Calculated properties

PdPtAgGa intermetallic in I4/mmm, +2% biaxial strain parallel to (001) by r²SCAN+D3(BJ)+SOC → atomic volume 15.2 Å^3/atom
GaAsSiS in P3m1 by DFT-LDA → atomic volume 21.5 Å^3/atom
titanium vanadium molybdenum nitride TiV2MoN4 in P3m1 by HSEsol → atomic volume 8.8 Å^3/atom
cesium lithium palladium fluoride CsLiPdF6 in P312 by mBEEF → atomic volume 17.5 Å^3/atom
Bi5SbWO12 in P1, +1.5% biaxial strain parallel to (010) by CHGNet 0.3.0 (machine-learned potential) → atomic volume 16.2 Å^3/atom
CsRbAsBr5 in Imm2 by SCAN+rVV10 → atomic volume 36.9 Å^3/atom
ZrTi2AlB in P4/mmm by DFT-LDA → atomic volume 16.2 Å^3/atom
Ba2SrCaS4 in P2/m by DFT (PBEsol) → atomic volume 28.0 Å^3/atom
LaScIn intermetallic in P4/nmm by r2SCAN meta-GGA → atomic volume 30.1 Å^3/atom
AgInC4N4 in P-43m by PET-OMat-S (machine-learned potential) → atomic volume 26.4 Å^3/atom
Mg3ZnGe2O8 in P-3m1 by rigid-ion Morse (force field) → atomic volume 11.3 Å^3/atom
Zr3MnO in Pm-3m, -2% uniaxial strain along [110] by HSE06 hybrid DFT → atomic volume 17.5 Å^3/atom
Y2Cu2GeSn in P3m1 by DFT (PBEsol) → atomic volume 19.5 Å^3/atom
Cd4LaY intermetallic in F-43m by HSEsol → atomic volume 24.3 Å^3/atom
MgSc2In intermetallic in C2/m by SOGGA11 → atomic volume 24.1 Å^3/atom
silver copper indium telluride AgCuIn2Te4 in I-4, 4 GPa by r2SCAN meta-GGA → atomic volume 29.9 Å^3/atom
Pb4AsSbBr2 in P2/m by r²SCAN+rVV10+SOC → atomic volume 31.6 Å^3/atom
ScZr2Al in P4/mmm by r2SCAN meta-GGA → atomic volume 21.0 Å^3/atom
YZrF6 in Fm-3m, +0.5% uniaxial strain along [110] by PET-OMAD-S (machine-learned potential) → atomic volume 19.5 Å^3/atom
Cu2ZnSnSe2S2 in Cmm2 by rev-vdW-DF2 → atomic volume 21.8 Å^3/atom
MgYAu2Cd2 in P-3m1 by AM05 → atomic volume 20.6 Å^3/atom
nickel metasilicate in R-3, uniaxially strained by -0.75% along [0001] by HSE06 hybrid DFT → atomic volume 8.7 Å^3/atom
La2Ni8SiGe in Immm by r2SCAN meta-GGA → atomic volume 14.3 Å^3/atom
CaAu5 intermetallic in P6/mmm by r2SCAN meta-GGA → atomic volume 20.6 Å^3/atom
Ga4P3Bi in R3m by DFT (PBEsol) → atomic volume 22.7 Å^3/atom
Cd2HgZnTe2SeS in Pmm2 by HSE06 hybrid DFT → atomic volume 29.5 Å^3/atom
Ta3Ir6Cu2Au in Immm by r2SCAN meta-GGA → atomic volume 14.8 Å^3/atom
strontium barium oxide SrBaO4 in C2/m by WC → atomic volume 15.0 Å^3/atom
SrCaRh4Sn4 intermetallic in Cmmm by HSE06 hybrid DFT → atomic volume 22.0 Å^3/atom
In2Al2N3P in P3m1 by rMS-RPBEl → atomic volume 15.1 Å^3/atom
platinum silicide PtSi2 in Fm-3m by rMS-RPBEl → atomic volume 16.0 Å^3/atom
Si5Se7 in C2/m by DFT (PBEsol) → atomic volume 20.5 Å^3/atom